| crystal | symmetry | method | remark | result |
|---|---|---|---|---|
| Nb₃Mo₄Cu | #139 | r²SCAN | without LO-TO splitting | highest Γ-point phonon frequency 252 cm^-1 |
| BaCu₂Al | #194 | WC | - | enthalpy of formation -0.21 eV/atom |
| RbAuS₂ | #47 | r²SCAN | - | directionally averaged hole effective mass (harmonic mean) 0.820 m₀ |
| Cu₂NiAl₃ | #123 | r²SCAN | - | near-Fermi-level density of states (DOS, window half-width ≈ 0.2 eV) 0.207 states/eV per atom; intraband plasma frequency ω_p (isotropic average) 6.465 eV; ħω_p,ab 6.465 eV; intraband plasma frequency ω_p (E ∥ c) 6.464 eV; direction-averaged resistivity scaling figure of merit (ρ_0λ) 12.48 10⁻¹⁶ Ω m²; basal-plane ρλ 12.25 10⁻¹⁶ Ω m² |
| ordered Ba₀.₅Sr₀.₅Li₂ | #71 | r2SCAN+rVV10 | - | enthalpy of formation 0.05 eV/atom |
| MnCr₂Te₄ | #2 | PBEsol+DMFT | - | largest persistent d-electron local moment in the paramagnet 4.456 Bohr magnetons; largest instantaneous d-shell magnetic moment 4.524 Bohr magnetons |
| Fr₂HfF₆ | #164 | HSE06 | - | calculated minimum vertical band gap 8.970 eV; directionally averaged hole effective mass (harmonic mean) 3.789 m₀ |
| LaSe₂ | #12 | PET-OMat-S (machine-learned potential) | without LO-TO splitting | highest Γ-point phonon frequency 209 cm^-1 |
| NaGaPH | #156 | PBEsol+D3(BJ)+SOC | doubtful | directionally averaged hole effective mass (harmonic mean) 0.311 m₀ |
| CuGeP₂ | #122 | MACE-MPA-0 (machine-learned potential) | - | frequency of the lowest Γ-point optical mode (negative values denote imaginary frequencies) 80.50 cm^-1 |
| AlGeTe | #166 | PET-OMat-S+D3(BJ) (machine-learned potential) | - | frequency of the lowest Γ-point optical mode (negative values denote imaginary frequencies) 39.67 cm^-1 |
| ordered LiGa₀.₅Al₀.₅Se₂ | #121 | MACE-MPA-0 (machine-learned potential) | - | bulk modulus K 36 GPa |